We ran GGA-PBEsol on CaAg3Ge (space group P4mm) and found that its resistivity ρ at 300 K is 23.5 uOhm cm.